Relaxed structures from a DFT study of the aqueous equilibrium [Ce(H2O)8]³⁺ + C5H8NO2⁻ ⇌ [Ce(C5H8NO2)(H2O)7]²⁺ + H2O; ligand, in any protonation state: L-prolinate

They can include metastable forms and fragments. Learned potentials proposed many of the starting structures.

A dissolved species (5 C, 1 Ce, 22 H, 1 N and 9 O atoms, charge +2, doublet), relaxed in B3LYP-D4 in a continuum of water:
38
pbc="F F F"
Ce -0.633 -0.776 -2.262
O 0.633 -0.386 -0.045
C 0.755 0.678 0.611
O 0.27 1.8 0.297
C 1.569 0.585 1.911
C 0.955 -0.357 2.963
C 0.055 0.565 3.794
C 0.892 1.833 3.919
N 1.578 1.942 2.576
H 2.598 0.31 1.646
H 1.756 -0.778 3.589
H 0.417 -1.188 2.489
H -0.195 0.149 4.779
H -0.885 0.777 3.258
H 0.325 2.753 4.102
H 1.679 1.726 4.677
H 2.53 2.317 2.666
O -2.689 0.316 -3.48
O -2.67 -2.256 -1.595
O -2.199 0.774 -0.668
O 0.224 -3.085 -1.352
O 1.985 -0.679 -2.68
O -0.471 -1.7 -4.253
O 0.045 1.734 -2.47
H -3.5 -1.793 -1.397
H -3.272 -0.285 -3.97
H 0.614 -3.659 -2.03
H -0.31 -2.095 -5.116
H 2.457 -0.615 -1.835
H -1.513 1.302 -0.209
H 0.198 1.956 -1.521
H 1.058 2.573 1.939
H 2.348 -1.466 -3.114
H 0.917 -2.977 -0.681
H -3.249 0.726 -2.8
H -2.631 0.259 0.031
H -2.532 -2.867 -0.855
H 0.894 1.888 -2.913

A dissolved species (5 C, 1 Ce, 20 H, 1 N and 8 O atoms, charge +2, doublet), relaxed in B3LYP-D4 in a continuum of water:
35
pbc="F F F"
Ce -1.396 -0.499 -1.927
O -0.315 -0.621 0.379
C -0.6 0.068 1.402
O -1.697 0.633 1.62
C 0.505 0.251 2.452
C 1.012 1.703 2.543
C 2.164 1.746 1.532
C 2.858 0.407 1.753
N 1.716 -0.546 2.025
H 0.142 -0.135 3.413
H 1.387 1.895 3.56
H 0.21 2.421 2.33
H 2.849 2.588 1.695
H 1.775 1.81 0.502
H 3.435 0.032 0.9
H 3.49 0.421 2.65
H 1.972 -1.256 2.721
O -1.737 1.943 -1.03
O -2.347 -2.917 -1.754
O -3.401 -0.406 -0.276
O 0.469 -2.113 -2.737
O -2.4 -0.187 -3.844
O 0.721 0.918 -2.477
H -2.144 -3.395 -0.933
H -1.789 1.853 -0.059
H -2.875 -0.023 -4.666
H 1.381 -1.881 -2.501
H -2.948 -0.06 0.534
H 1.242 1.162 -1.694
H 1.439 -1.043 1.159
H 0.363 -3.042 -2.479
H -0.986 2.535 -1.195
H -3.76 -1.272 -0.031
H -2.094 -3.523 -2.469
H 1.359 0.53 -3.097

A dissolved species (5 C, 1 Ce, 22 H, 1 N and 9 O atoms, charge +2, doublet), relaxed in B3LYP-D4 in a continuum of water:
38
pbc="F F F"
Ce 0.476 -2.444 0.2
O -1.084 0.579 -1.424
C -0.089 0.899 -0.718
O 0.719 0.098 -0.181
C 0.171 2.38 -0.454
C 0.063 2.77 1.036
C -0.579 4.162 1.007
C -1.592 4.05 -0.126
N -0.865 3.224 -1.159
H 1.154 2.643 -0.866
H -0.592 2.058 1.563
H 1.047 2.754 1.519
H 0.172 4.932 0.771
H -1.063 4.43 1.957
H -1.899 4.999 -0.58
H -2.479 3.478 0.177
H -1.501 2.589 -1.669
O -0.609 -4.52 -0.97
O 0.957 -4.051 1.629
O 2.48 -3.107 -1.327
O -0.019 -1.851 -2.404
O -0.424 -1.286 2.39
O 2.612 -1.355 1.273
O -2.026 -1.707 -0.105
H -1.905 -0.855 -0.582
H 2.741 -1.525 2.219
H -0.636 -2.426 -2.882
H -0.691 -4.567 -1.936
H 0.167 -1.367 3.155
H 2.424 -2.658 -2.186
H 1.191 -4.681 2.32
H -0.232 -5.373 -0.703
H -0.543 -0.331 2.264
H -0.493 -0.999 -2.293
H 3.365 -2.899 -0.986
H 2.458 -0.398 1.199
H -2.464 -1.476 0.729
H -0.415 3.829 -1.856

A dissolved species (5 C, 1 Ce, 22 H, 1 N and 9 O atoms, charge +2, doublet), relaxed in B3LYP-D4 in a continuum of water:
38
pbc="F F F"
Ce -0.224 -2.417 0.459
O -1.908 0.68 -0.886
C -0.926 1.022 -0.176
O -0.16 0.241 0.447
C -0.629 2.519 -0.101
C -0.227 3.143 -1.454
C 0.82 4.196 -1.074
C 1.613 3.506 0.029
N 0.552 2.768 0.81
H -1.498 3.032 0.331
H 0.224 2.376 -2.102
H -1.1 3.562 -1.97
H 0.335 5.105 -0.684
H 1.465 4.481 -1.917
H 2.156 4.174 0.708
H 2.299 2.75 -0.375
H 0.886 1.852 1.153
O -1.169 -4.251 -1.154
O -0.159 -4.168 1.779
O 1.866 -3.181 -0.897
O -0.582 -1.533 -2.071
O -1.114 -1.353 2.723
O 1.921 -1.43 1.595
O -2.707 -1.74 0.114
H -2.591 -0.826 -0.25
H 2.145 -1.773 2.475
H -1.1 -0.717 -1.909
H -1.104 -3.952 -2.075
H -0.607 -1.612 3.509
H 1.737 -3.378 -1.839
H -0.197 -4.939 2.355
H -0.739 -5.12 -1.132
H -0.984 -0.394 2.644
H 0.239 -1.234 -2.49
H 2.634 -2.589 -0.862
H 1.778 -0.477 1.72
H -3.208 -1.633 0.937
H 0.26 3.312 1.63

A dissolved species (5 C, 1 Ce, 22 H, 1 N and 9 O atoms, charge +2, doublet), relaxed in B3LYP-D4 in a continuum of water:
38
pbc="F F F"
Ce -0.88 -1.363 -0.531
O 0.044 -0.015 1.22
C 1.242 0.07 1.656
O 1.851 -0.89 2.185
C 1.94 1.424 1.514
C 1.298 2.487 2.44
C 0.317 3.226 1.521
C 1.061 3.257 0.187
N 1.786 1.959 0.133
H 3.001 1.277 1.75
H 2.084 3.175 2.788
H 0.822 2.045 3.328
H 0.07 4.234 1.883
H -0.622 2.661 1.423
H 0.386 3.355 -0.677
H 1.774 4.098 0.161
H 2.708 2.086 -0.285
O -1.918 -1.181 -2.901
O 0.986 -2.601 -1.886
O 0.513 0.427 -1.649
O -2.411 0.723 -0.487
O -2.866 -1.913 1.023
O 0.353 -2.889 1.122
O -1.688 -3.757 -1.177
H -1.921 -1.984 -3.445
H -1.566 -0.481 -3.473
H 1.879 -2.454 -1.534
H 1.04 -2.346 -2.82
H 1.178 0.116 -2.281
H 1.02 0.993 -0.953
H -2.643 1.074 -1.361
H -2.008 1.468 -0.011
H -3.065 -2.845 1.204
H -3.72 -1.499 0.819
H 0.976 -2.294 1.619
H 0.886 -3.617 0.769
H -2.641 -3.869 -1.316
H -1.266 -4.156 -1.955

A dissolved species (5 C, 1 Ce, 20 H, 1 N and 8 O atoms, charge +2, doublet), relaxed in B3LYP-D4 in a continuum of water:
35
pbc="F F F"
Ce -0.058 1.303 -0.096
O -0.302 0.121 1.975
C -0.677 -1.092 2.149
O -1.055 -1.557 3.24
C -0.655 -2.017 0.93
C 0.273 -3.248 1.146
C 1.017 -3.394 -0.188
C 1.134 -1.943 -0.656
N -0.17 -1.328 -0.297
H -1.694 -2.338 0.765
H -0.298 -4.144 1.426
H 0.989 -3.041 1.956
H 0.415 -3.97 -0.911
H 1.993 -3.89 -0.081
H 1.936 -1.423 -0.107
H 1.321 -1.822 -1.731
H -0.83 -1.527 -1.049
O 2.065 1.213 -1.584
O -0.487 3.535 -1.351
O 2.047 1.876 1.291
O -0.806 0.63 -2.5
O -2.608 0.898 -0.025
O -0.9 3.111 1.58
H -0.629 3.558 -2.311
H -1.702 3.591 1.322
H -3.082 1.273 0.735
H 1.97 0.681 -2.39
H 2.52 2.697 1.078
H -0.256 -0.009 -2.982
H 2.864 0.876 -1.148
H -3.122 1.157 -0.806
H 1.907 1.901 2.251
H -1.088 2.758 2.465
H -1.097 4.194 -0.981
H -0.932 1.37 -3.115

A dissolved species (5 C, 1 Ce, 20 H, 1 N and 8 O atoms, charge +2, doublet), relaxed in B3LYP-D4 in a continuum of water:
35
pbc="F F F"
Ce 1.639 1.476 -1.237
O 0.258 -0.198 0.082
C -0.255 -1.321 -0.2
O -0.217 -1.893 -1.311
C -0.992 -2.052 0.934
C -2.498 -2.241 0.672
C -3.129 -0.983 1.281
C -2.332 -0.792 2.566
N -0.929 -1.202 2.181
H -0.472 -3 1.122
H -2.704 -2.364 -0.399
H -2.85 -3.141 1.198
H -4.202 -1.096 1.485
H -2.993 -0.118 0.613
H -2.308 0.233 2.954
H -2.666 -1.478 3.355
H -0.45 -1.685 2.95
O 0.749 3.312 0.374
O 0.766 -0.135 -3.069
O 2.718 2.556 -2.805
O -0.741 2.232 -1.999
O 3.457 1.884 0.57
O 3.173 -0.62 -1.253
H -0.355 -0.376 1.929
H 1.088 3.311 1.284
H -0.211 3.425 0.457
H 0.404 -0.883 -2.515
H 1.466 -0.522 -3.616
H 3.133 2.926 -3.591
H -1.424 2.236 -1.309
H -1.078 1.634 -2.685
H 4.341 1.54 0.365
H 3.254 1.547 1.458
H 2.69 -1.448 -1.409
H 3.668 -0.764 -0.431

A dissolved species (5 C, 1 Ce, 18 H, 1 N and 7 O atoms, charge +2, doublet), relaxed in B3LYP-D4 in a continuum of water:
32
pbc="F F F"
Ce -1.308 1.56 1.76
O -1.447 -0.779 -1.236
C -0.754 -1.144 -0.26
O -0.821 -0.675 0.914
C 0.284 -2.253 -0.47
C 1.734 -1.785 -0.239
C 2.194 -1.334 -1.63
C 1.59 -2.391 -2.547
N 0.248 -2.685 -1.917
H 0.008 -3.105 0.165
H 1.782 -0.993 0.519
H 2.34 -2.634 0.109
H 3.287 -1.291 -1.729
H 1.786 -0.338 -1.872
H 1.432 -2.077 -3.586
H 2.169 -3.323 -2.526
H -0.007 -3.675 -2.014
O 0.623 2.267 3.3
O -2.004 4.016 1.451
O -2.748 1.44 -0.364
O 0.693 2.015 0.08
O -2.599 0.948 3.403
H -2.002 4.385 0.553
H 0.653 1.913 4.203
H -2.675 2.179 -0.986
H -3.154 0.624 4.12
H 0.475 2.537 -0.708
H -0.504 -2.13 -2.365
H 1.122 1.213 -0.261
H -2.372 0.646 -0.83
H -1.554 4.677 2.002
H 1.529 2.192 2.959

A dissolved species (5 C, 1 Ce, 20 H, 1 N and 8 O atoms, charge +2, doublet), relaxed in B3LYP-D4 in a continuum of water:
35
pbc="F F F"
Ce 0.63 0.868 -2.28
O 0.186 1.25 0.171
C -0.703 0.723 0.891
O -1.755 0.172 0.47
C -0.463 0.761 2.407
C 0.821 0.038 2.848
C 0.357 -1.405 3.075
C -0.995 -1.226 3.757
N -1.577 0.002 3.089
H -0.495 1.81 2.729
H 1.184 0.48 3.788
H 1.613 0.135 2.094
H 0.237 -1.929 2.113
H 1.049 -1.986 3.7
H -0.883 -0.991 4.823
H -1.695 -2.06 3.633
H -2.246 -0.26 2.342
O 1.245 2.821 -3.043
O -1.891 1.463 -1.996
O -0.587 -1.388 -1.609
O -0.554 0.325 -4.546
O 2.817 0.383 -0.972
O 2.053 -0.819 -3.643
H -2.085 0.591 3.76
H 1.461 3.673 -3.438
H -2.468 1.073 -2.671
H -2.099 0.99 -1.157
H -0.016 -2.089 -1.257
H -1.133 -1.091 -0.851
H -1.138 1.027 -4.876
H -1.103 -0.476 -4.541
H 3.401 -0.343 -1.244
H 2.675 0.262 -0.019
H 2.54 -1.51 -3.165
H 1.618 -1.272 -4.382

A dissolved species (5 C, 1 Ce, 18 H, 1 N and 7 O atoms, charge +2, doublet), relaxed in B3LYP-D4 in a continuum of water:
32
pbc="F F F"
Ce -1.408 1.086 1.593
O -0.558 0.863 -0.88
C -0.803 -0.376 -0.916
O -1.436 -0.972 -0.006
C -0.29 -1.195 -2.103
C 0.67 -2.327 -1.7
C 2.041 -1.642 -1.696
C 1.983 -0.751 -2.933
N 0.539 -0.293 -2.986
H -1.16 -1.553 -2.67
H 0.39 -2.763 -0.733
H 0.636 -3.121 -2.461
H 2.877 -2.352 -1.752
H 2.166 -1.032 -0.787
H 2.631 0.132 -2.902
H 2.174 -1.318 -3.852
H 0.186 -0.279 -3.949
O 1.088 0.256 1.893
O -1.217 2.1 3.971
O -3.496 1.653 1.347
O -1.69 -0.938 3.146
O -0.191 3.299 1.064
H 0.437 0.666 -2.61
H 1.167 -0.646 2.243
H 1.605 0.251 1.071
H -1.573 2.992 4.109
H -0.332 2.113 4.37
H -4.429 1.875 1.252
H -1.431 -1.802 2.787
H -1.304 -0.9 4.035
H 0.382 3.292 0.28
H 0.349 3.681 1.774

A dissolved species (5 C, 1 Ce, 18 H, 1 N and 7 O atoms, charge +2, doublet), relaxed in B3LYP-D4 in a continuum of water:
32
pbc="F F F"
Ce -1.405 1.144 1.554
O -0.46 0.888 -0.886
C -0.757 -0.34 -0.933
O -1.444 -0.909 -0.045
C -0.244 -1.181 -2.104
C 0.679 -2.336 -1.673
C 2.073 -1.699 -1.679
C 2.046 -0.829 -2.93
N 0.624 -0.308 -2.979
H -1.111 -1.522 -2.684
H 0.382 -2.741 -0.698
H 0.621 -3.144 -2.417
H 2.884 -2.438 -1.72
H 2.218 -1.077 -0.78
H 2.734 0.025 -2.921
H 2.204 -1.422 -3.84
H 0.272 -0.268 -3.943
O 1.073 0.278 1.929
O -1.155 2.003 3.984
O -3.47 1.786 1.306
O -1.961 -0.906 3.018
O -0.198 3.368 1.043
H 0.566 0.651 -2.593
H 1.145 -0.54 2.446
H 1.549 0.095 1.103
H -1.563 2.858 4.196
H -0.256 2.051 4.349
H -4.394 2.04 1.208
H -1.729 -0.866 3.959
H -1.644 -1.77 2.708
H 0.379 3.362 0.263
H 0.34 3.748 1.757

A dissolved species (5 C, 1 Ce, 22 H, 1 N and 9 O atoms, charge +2, doublet), relaxed in B3LYP-D4 in a continuum of water:
38
pbc="F F F"
Ce 1.129 -0.152 0.362
O -1.81 -2.858 -1.821
C -1.295 -1.92 -1.181
O -0.034 -1.729 -1.08
C -2.226 -0.94 -0.464
C -3.227 -0.257 -1.434
C -3.363 1.163 -0.873
C -1.947 1.441 -0.369
N -1.498 0.158 0.231
H -2.771 -1.532 0.288
H -4.179 -0.801 -1.489
H -2.8 -0.219 -2.448
H -4.073 1.182 -0.029
H -3.702 1.892 -1.624
H -1.285 1.696 -1.213
H -1.879 2.246 0.376
H -1.781 0.152 1.211
O 2.712 -2.04 -0.489
O 3.515 0.944 -0.077
O 1.096 2.497 0.398
O 0.148 -2.039 1.895
O 1.237 0.699 -2.106
O 0.335 0.838 2.654
O 2.785 -0.806 2.323
H 3.773 0.98 -1.011
H -0.072 1.716 2.585
H 3.599 -1.242 2.026
H 0.828 -2.282 2.543
H 3.55 -1.755 -0.888
H 0.449 2.943 -0.171
H 0.59 0.22 -2.649
H -0.291 0.3 3.164
H 4.248 0.496 0.373
H 2.242 -2.522 -1.189
H 1.009 1.637 -2.205
H 3.081 -0.059 2.867
H -0.057 -2.858 1.418
H 1.963 2.81 0.094

A dissolved species (5 C, 1 Ce, 22 H, 1 N and 9 O atoms, charge +2, doublet), relaxed in B3LYP-D4 in a continuum of water:
38
pbc="F F F"
Ce 1.504 0.728 0.249
O -0.423 -0.004 -1.072
C -0.652 -1.213 -1.395
O -0.096 -1.818 -2.334
C -1.687 -1.973 -0.559
C -3.066 -2.01 -1.236
C -3.656 -0.63 -0.908
C -3.125 -0.303 0.5
N -1.974 -1.257 0.729
H -1.291 -2.97 -0.331
H -2.989 -2.209 -2.314
H -3.664 -2.814 -0.78
H -3.3 0.118 -1.63
H -4.754 -0.629 -0.935
H -3.866 -0.477 1.289
H -2.744 0.721 0.588
H -2.257 -1.961 1.419
O 2.391 -0.421 -2.006
O -0.192 2.732 0.221
O 0.076 0.016 1.928
O 2.556 2.796 -0.971
O 2.314 2.144 2.289
O 1.79 -1.842 0.545
O 4.095 0.48 0.502
H -1.123 -0.749 1.163
H 1.607 -0.917 -2.336
H 2.587 0.233 -2.695
H -1.093 2.438 0.43
H -0.008 3.45 0.847
H -0.287 0.666 2.547
H 3.504 2.942 -0.827
H 2.14 3.664 -0.856
H 2.839 2.934 2.082
H 1.603 2.456 2.871
H 1.782 -2.171 1.458
H 2.545 -2.275 0.117
H 4.427 0.376 1.408
H 4.486 -0.255 0.003

A dissolved species (5 C, 1 Ce, 20 H, 1 N and 8 O atoms, charge +2, doublet), relaxed in B3LYP-D4 in a continuum of water:
35
pbc="F F F"
Ce -0.687 -0.471 -1.747
O 1.294 -0.953 -0.363
C 1.284 -1.366 0.842
O 1.011 -2.532 1.192
C 1.628 -0.337 1.917
C 0.927 -0.469 3.268
C 1.145 0.914 3.889
C 0.981 1.883 2.71
N 1.272 1.06 1.475
H 2.721 -0.365 2.059
H -0.145 -0.672 3.113
H 1.352 -1.285 3.865
H 2.164 0.984 4.298
H 0.436 1.139 4.698
H 1.667 2.738 2.742
H -0.048 2.252 2.614
H 2.025 1.47 0.914
O -0.883 -1.506 -4.152
O -0.977 0.963 -0.02
O -1.022 -2.818 -0.699
O 1.358 0.579 -2.949
O -3.217 -1 -1.914
O -1.694 1.473 -3.131
H 0.394 1.044 0.858
H -1.77 -1.559 -4.543
H -0.319 -1.132 -4.848
H -1.619 1.672 0.124
H -1.877 -3.009 -0.282
H -0.342 -2.931 0.007
H 1.216 1.422 -3.409
H 2.136 0.72 -2.386
H -3.603 -1.511 -1.185
H -3.801 -0.233 -2.028
H -1.472 2.373 -2.843
H -1.538 1.465 -4.089

A dissolved species (5 C, 1 Ce, 18 H, 1 N and 7 O atoms, charge +2, doublet), relaxed in B3LYP-D4 in a continuum of water:
32
pbc="F F F"
Ce 1.863 0.972 -1.084
O -0.148 -0.695 -1.176
C -0.978 0.196 -0.832
O -0.687 1.42 -0.795
C -2.384 -0.227 -0.404
C -2.685 0.082 1.076
C -2.242 -1.19 1.807
C -2.718 -2.3 0.877
N -2.49 -1.73 -0.507
H -3.106 0.234 -1.09
H -2.162 0.987 1.409
H -3.766 0.241 1.2
H -1.145 -1.218 1.909
H -2.684 -1.287 2.808
H -3.796 -2.48 0.979
H -2.174 -3.248 0.961
H -3.232 -2.015 -1.158
O 2.08 1.657 -3.14
O 1.606 0.314 1.451
O 2.957 -1.347 -1.237
O 1.659 3.316 -0.006
O 4.278 1.609 -0.393
H -1.593 -2.065 -0.9
H 2.166 1.989 -4.04
H 1.307 1.031 2.032
H 0.998 -0.422 1.626
H 3.792 -1.5 -0.765
H 2.391 -2.103 -1.011
H 2.412 3.617 0.527
H 0.875 3.466 0.546
H 4.643 1.193 0.404
H 4.962 1.504 -1.073

A dissolved species (5 C, 1 Ce, 24 H, 1 N and 10 O atoms, charge +2, doublet), relaxed in B3LYP-D4 in a continuum of water:
41
pbc="F F F"
Ce -0.678 -0.476 1.461
O -0.694 -0.499 -1.056
C -0.995 0.431 -1.872
O -2.107 1.013 -1.886
C 0.108 0.938 -2.809
C 1.129 -0.123 -3.285
C 2.453 0.251 -2.593
C 2.325 1.759 -2.405
N 0.909 1.918 -2.016
H -0.373 1.436 -3.664
H 1.237 -0.052 -4.377
H 0.801 -1.145 -3.047
H 2.533 -0.239 -1.61
H 3.337 -0.028 -3.183
H 2.542 2.29 -3.35
H 2.983 2.164 -1.621
H 0.577 2.869 -2.176
O 0.725 1.448 0.615
O -2.555 -0.952 3.215
O 1.405 -0.305 3.021
O 1.207 -1.881 0.241
O -0.985 1.507 3.153
O -2.272 -2.321 0.492
O -2.735 0.903 0.721
O -0.197 -2.719 2.738
H 0.622 2.298 1.067
H 0.792 1.655 -0.39
H -2.9 -0.145 3.628
H -3.333 -1.418 2.872
H 1.772 -1.166 3.279
H 2.151 0.198 2.657
H 0.961 -1.534 -0.638
H 2.115 -1.576 0.395
H -0.16 1.926 3.443
H -1.523 2.227 2.786
H -2.13 -2.295 -0.468
H -2.064 -3.23 0.759
H -3.58 0.476 0.925
H -2.678 0.943 -0.274
H -0.98 -3.18 3.078
H 0.256 -3.364 2.172

A dissolved species (5 C, 1 Ce, 22 H, 1 N and 9 O atoms, charge +2, doublet), relaxed in B3LYP-D4 in a continuum of water:
38
pbc="F F F"
Ce -1.76 -0.257 -0.657
O 1.229 2.242 -0.631
C 1.132 1.458 0.337
O 0.105 0.788 0.655
C 2.376 1.276 1.223
C 3.566 0.64 0.48
C 3.372 -0.863 0.708
C 2.92 -0.931 2.162
N 2.048 0.294 2.324
H 2.624 2.246 1.672
H 4.506 0.98 0.939
H 3.575 0.928 -0.579
H 4.288 -1.445 0.543
H 2.587 -1.259 0.045
H 3.764 -0.823 2.856
H 2.334 -1.819 2.428
H 1.047 0.056 2.199
O -2.674 0.616 1.637
O -1.092 -2.211 0.249
O -3.943 1.177 -1.283
O -4.004 -1.566 -0.203
O 0.399 -0.754 -2.074
O -1.117 1.965 -1.922
O -2.462 -0.982 -3.056
H -4.711 -1.444 -0.856
H -3.415 0.097 1.989
H 0.925 0.045 -2.236
H -0.155 -2.401 0.399
H -4.585 1.315 -0.569
H -3.373 -1.296 -3.171
H -1.007 1.897 -2.883
H -3.884 -2.527 -0.137
H 2.151 0.713 3.255
H -0.216 2.168 -1.553
H -1.903 -1.65 -3.484
H -2.013 0.63 2.347
H 1.006 -1.369 -1.632
H -3.639 2.067 -1.522

A dissolved species (5 C, 1 Ce, 20 H, 1 N and 8 O atoms, charge +2, doublet), relaxed in B3LYP-D4 in a continuum of water:
35
pbc="F F F"
Ce 0.643 0.896 0.408
O 1.785 -1.009 -0.448
C 1.342 -2.199 -0.634
O 2.054 -3.161 -0.972
C -0.157 -2.432 -0.451
C -0.865 -2.728 -1.793
C -2.302 -2.277 -1.524
C -2.093 -1.005 -0.702
N -0.876 -1.262 0.126
H -0.268 -3.3 0.218
H -0.419 -2.116 -2.595
H -0.773 -3.785 -2.078
H -2.833 -3.036 -0.926
H -2.878 -2.096 -2.444
H -2.94 -0.75 -0.052
H -1.904 -0.148 -1.366
H -1.167 -1.5 1.074
O 0.372 -0.159 2.762
O 2.835 1.034 1.811
O 0.925 3.38 1.161
O -0.477 1.99 -1.644
O 2.463 1.877 -1.195
O -1.721 1.562 1.249
H -1.424 2.198 -1.6
H 1.508 3.532 1.922
H -1.731 2.098 2.058
H 2.814 2.75 -0.961
H 3.539 1.511 1.342
H -0.527 -0.308 3.094
H 3.242 1.31 -1.312
H -0.051 2.783 -2.008
H 0.113 3.873 1.358
H 3.214 0.164 2.014
H -2.291 2.035 0.622
H 0.848 0.277 3.486

A dissolved species (5 C, 1 Ce, 22 H, 1 N and 9 O atoms, charge +2, doublet), relaxed in B3LYP-D4 in a continuum of water:
38
pbc="F F F"
Ce -0.972 -0.95 -1.775
O 0.411 0.405 -0.08
C 1.509 0.222 0.517
O 2.358 -0.663 0.259
C 1.829 1.148 1.693
C 1.886 0.425 3.055
C 1.298 1.443 4.039
C 0.164 2.072 3.239
N 0.743 2.188 1.85
H 2.768 1.677 1.482
H 1.259 -0.479 3.026
H 2.913 0.126 3.3
H 0.932 0.981 4.965
H 2.046 2.207 4.304
H -0.704 1.404 3.171
H -0.158 3.064 3.576
H 1.123 3.128 1.691
O -1.888 -3.41 -1.532
O 0.435 0.732 -3.164
O 1.11 -2.442 -1.276
O -1.94 -1.321 0.63
O -2.859 -0.811 -3.005
O -0.294 -2.146 -4.016
O -2.074 1.375 -1.145
H -2.425 1.876 -1.898
H -3.594 -0.208 -2.831
H -1.965 -0.533 1.195
H -0.826 -1.868 -4.778
H -2.31 -3.744 -2.339
H 1.639 -2.74 -2.032
H 0.149 0.889 -4.078
H -1.2 -4.061 -1.321
H 0.528 1.613 -2.769
H 0.628 -2.03 -4.297
H 0.034 2.014 1.118
H -1.429 1.965 -0.724
H -2.823 -1.716 0.697
H 1.696 -1.83 -0.747

A dissolved species (5 C, 1 Ce, 22 H, 1 N and 9 O atoms, charge +2, doublet), relaxed in B3LYP-D4 in a continuum of water:
38
pbc="F F F"
Ce 1.129 -0.143 0.394
O -1.731 -2.922 -1.824
C -1.237 -1.981 -1.171
O 0.016 -1.823 -0.975
C -2.19 -0.943 -0.576
C -2.938 -0.137 -1.662
C -3.25 1.183 -0.952
C -1.967 1.425 -0.154
N -1.51 0.072 0.276
H -2.921 -1.498 0.033
H -3.827 -0.669 -2.026
H -2.271 0.045 -2.522
H -4.107 1.057 -0.27
H -3.478 2.005 -1.647
H -1.2 1.877 -0.802
H -2.096 2.073 0.723
H -1.795 -0.078 1.244
O 2.659 -2.195 -0.207
O 3.455 0.77 -0.49
O 1.242 2.48 0.496
O 0.229 -2.031 1.98
O 0.887 0.719 -2.072
O 0.282 0.843 2.675
O 2.917 -0.52 2.279
H 3.553 0.71 -1.453
H -0.254 1.649 2.62
H 3.746 -0.922 1.973
H 0.871 -2.309 2.652
H 3.479 -1.965 -0.672
H 0.392 2.945 0.544
H 0.048 0.423 -2.46
H -0.256 0.215 3.183
H 4.228 0.31 -0.127
H 2.122 -2.684 -0.854
H 0.873 1.686 -2.15
H 3.184 0.283 2.754
H 0.004 -2.839 1.492
H 1.712 2.887 -0.248

A dissolved species (5 C, 1 Ce, 22 H, 1 N and 9 O atoms, charge +2, doublet), relaxed in B3LYP-D4 in a continuum of water:
38
pbc="F F F"
Ce 1.114 -0.156 0.399
O -1.747 -2.917 -1.841
C -1.253 -1.982 -1.179
O 0 -1.832 -0.974
C -2.203 -0.941 -0.586
C -2.931 -0.118 -1.672
C -3.256 1.189 -0.945
C -1.986 1.42 -0.124
N -1.526 0.06 0.283
H -2.947 -1.495 0.008
H -3.813 -0.644 -2.062
H -2.248 0.078 -2.516
H -4.123 1.049 -0.278
H -3.476 2.022 -1.628
H -1.215 1.89 -0.754
H -2.131 2.048 0.765
H -1.807 -0.107 1.248
O 2.649 -2.198 -0.211
O 3.441 0.781 -0.487
O 1.276 2.468 0.49
O 0.202 -2.041 1.977
O 0.861 0.731 -2.059
O 0.274 0.826 2.677
O 2.909 -0.534 2.278
H 3.564 0.702 -1.447
H -0.156 1.694 2.621
H 3.766 -0.871 1.972
H 0.828 -2.311 2.667
H 3.47 -1.964 -0.673
H 0.509 2.977 0.184
H 0.056 0.383 -2.476
H -0.348 0.262 3.164
H 4.228 0.369 -0.096
H 2.118 -2.689 -0.86
H 0.769 1.696 -2.101
H 3.119 0.247 2.815
H -0.004 -2.853 1.487
H 2.017 2.763 -0.062

A dissolved species with 12 outer waters (5 C, 1 Ce, 46 H, 1 N and 21 O atoms, charge +2, doublet), relaxed in B3LYP-D4 in a continuum of water:
74
pbc="F F F"
Ce 0.03 0.175 -0.112
O -3.109 -2.647 -1.786
C -2.552 -1.696 -1.188
O -1.306 -1.456 -1.256
C -3.412 -0.761 -0.345
C -4.346 0.114 -1.208
C -4.595 1.322 -0.302
C -3.224 1.548 0.343
N -2.606 0.195 0.455
H -4.021 -1.392 0.322
H -5.26 -0.423 -1.495
H -3.826 0.426 -2.128
H -5.341 1.067 0.469
H -4.956 2.206 -0.849
H -2.596 2.185 -0.299
H -3.28 2.019 1.332
H -2.623 -0.099 1.431
O 1.493 -1.727 -1.227
O 2.156 1.224 -1.35
O 0.212 2.906 0.061
O -0.275 -1.905 1.58
O -0.963 1.234 -2.223
O -0.343 1.17 2.319
O 2.085 -0.516 1.429
H 2.746 0.556 -1.728
H -0.822 2.03 2.356
H 2.868 -0.809 0.909
H 0.623 -1.765 1.937
H 2.462 -1.629 -1.118
H 0.377 3.268 -0.837
H -1.054 0.619 -2.996
H -0.86 0.54 2.887
H 2.701 1.706 -0.663
H 1.301 -1.932 -2.174
H -0.455 2.003 -2.549
H 2.372 0.237 1.988
H -0.204 -2.742 1.066
H 1.049 3.043 0.534
O 3.605 2.522 0.493
H 4.424 1.985 0.436
H 3.206 2.317 1.366
O 2.241 1.853 2.839
H 2.476 1.951 3.774
H 1.268 1.676 2.806
O 0.35 -3.982 -0.146
H 0.976 -4.637 0.196
H 0.901 -3.256 -0.531
O -1.275 -1.422 6.178
H -0.343 -1.297 6.42
H -1.454 -2.353 6.387
O -1.062 -4.332 -2.576
H -0.582 -4.378 -1.721
H -1.839 -3.753 -2.366
O 4.082 -1.334 -0.291
H 4.736 -0.595 -0.28
H 4.584 -2.132 -0.07
O -1.391 3.744 2.148
H -0.902 3.685 1.298
H -0.875 4.362 2.689
O -1.197 -0.466 -4.327
H -0.947 -0.062 -5.171
H -0.538 -1.187 -4.177
O -1.819 -0.742 3.539
H -1.374 -1.389 2.951
H -1.603 -1.015 4.459
O 0.871 3.276 -2.593
H 1.566 2.611 -2.385
H 1.27 3.945 -3.168
O 5.78 0.832 -0.061
H 6.478 0.693 0.599
H 6.248 1.126 -0.859
O 0.571 -2.473 -3.691
H 1.13 -2.856 -4.384
H -0.013 -3.214 -3.366
